{"compound": "amorphous gallium zinc oxide with an atomic Ga:Zn ratio of 1:2", "system": "Ga atom (neighbours O at 1.81, 1.88 and 1.90 Å; nearest metal Zn at 2.55 Å; 2.13 Å from the defect) with the most spin in its sphere at an O vacancy holding one H (charge 0; as H on metal; the missing O was bonded to 2 Ga and 1 Zn; nearest metals Zn at 1.6 Å, Ga at 1.9 Å, Ga at 2.1 Å, Zn at 3.1 Å and Zn at 3.5 Å)", "method": "LAK on r2SCAN geometries", "remark": "not checked against measurements; a learned potential made the glass; the isotropic part lacks core polarization; this form is never the stable one in HSE06", "isotropic hyperfine parameter for ⁶⁹Ga [MHz]": 2136, "⁶⁹Ga hyperfine tensor principal component with the smallest absolute value [MHz]": 2046, "⁶⁹Ga hyperfine principal value (intermediate in magnitude) [MHz]": 2054, "gallium-69 principal hyperfine parameter A of largest magnitude [MHz]": 2308}
{"compound": "amorphous oxide with a metal composition of In:Ga:Zn = 1:3:2", "system": "Ga atom (neighbours O at 1.82, 1.85 and 1.86 Å; nearest metal Ga at 3.04 Å; 1.83 Å from the defect) with the most spin in its sphere at an O vacancy with one H 3.6 Å away (charge 0; as H on metal; the missing O was bonded to 1 Ga and 3 Zn; the metals nearest to the vacant site are Zn at 1.4 Å, Ga at 1.8 Å, Ga at 3.2 Å, Zn at 3.4 Å and Ga at 3.6 Å)", "method": "HSE06 on r2SCAN geometries", "remark": "not checked against measurements; a learned potential made the glass; this method's Ga and In couplings were 30 to 70% too small in two measured radicals; the isotropic part lacks core polarization; this form is never the stable one in HSE06", "isotropic hyperfine parameter for ⁶⁹Ga [MHz]": 1601, "⁶⁹Ga hyperfine tensor principal component with the smallest absolute value [MHz]": 1529, "⁶⁹Ga hyperfine principal value (intermediate in magnitude) [MHz]": 1533, "gallium-69 principal hyperfine parameter A of largest magnitude [MHz]": 1740}